Computed values

r2SCAN meta-GGA gives Gd2Hf2O7 (C2/m) a distance to the convex hull of 117 meV/atom, a cohesive energy Ec of 7.38 eV per atom, a ρ of 7.12 g/cc and an E_form (SOC) of -3.681 eV per atom.